{"formula": "Si vacancy-H complex in the near-interface region of SiO₂ on polar faces of 4H-SiC", "case": "0.7 Å deep in 4H-SiC, interface 1, Si-face (0001) 4H-SiC/SiO₂", "xc": "HISS", "remark": "one site in one model; a metastable level in HSE06; the passivant doesn't stay bonded at the defect; the defect moves or rebonds away from this site; includes a wider rearrangement of the stack; its depth differs with its charge; the same calculation in HSE06 missed its lab check", "+3/+2 trap level above the valence band edge of 4H-SiC [eV]": 1.31}